Simulation summary

crystal & symmetry & system & theory & remark & calculated VBM–CBM gap [eV] \\
\hline
CoPdNi4 & P4mm & - & HSE06 & doubtful: the cell isn't fully relaxed & 0.00 \\
IrKS₂ & - & (112̄0)-oriented slab, thickness t ≈ 11 Å (ordered-cell indices), Cs substitution at the outermost K sites & PBEsol & - & 0.39 \\